Calculated properties

Ba2GeO4 (barium orthogermanate) [Fddd]; r2SCANh; volume 18.4 Å³/atom
MgZn4Se5 [I-4m2]; r2SCAN+D4; volume 23.2 Å³/atom
Zn2SnSe4 [I-4], at 6 GPa; MACE-MPA-0 (machine-learned potential); volume 23.5 Å³/atom
K4ZnBiSb [R3m]; SCAN+rVV10; volume 42.6 Å³/atom
ordered CdS0.5Te0.5 [P3m1]; GAM; volume 32.5 Å³/atom
ordered In0.25Ga0.25Al0.5N [R-3m]; PET-OMAD-S+D3(BJ) (machine-learned potential); volume 9.4 Å³/atom
Mg8Cu2AlZn [P422]; PET-OMat-S (machine-learned potential); volume 19.2 Å³/atom
Ba3MgAg2 [P4/mmm]; r2SCAN+SOC; volume 36.5 Å³/atom
Ag3NbS3Se [R3m]; DFT-LDA; volume 25.3 Å³/atom
HgPb3Se3Te [R3m], at 8 GPa; GFN1-xTB (tight binding); volume 22.7 Å³/atom
BaMgTe2 [R-3m]; DFT-LDA; volume 32.6 Å³/atom
Na4Ni3Pd3 [Cm]; SOGGA; volume 18.3 Å³/atom